[AM05] PtSb [P6_3/mmc], on the lattice of NiSb: density of states within about 0.2 eV of the Fermi level = 0.325 states/eV per atom, mean Fermi velocity = 8.577 10⁵ m/s
[PBEsol] ordered Pb3P0.5As1.5 [R-3m]: lattice constant a = 9.600 Å, lattice constant c = 12.10 Å, density = 7.733 g/cm³, mean distance to the nearest neighbour = 2.928 Å, shortest distance from As to its first shell of neighbours = 2.989 Å, longest distance from As to its first shell of neighbours = 2.992 Å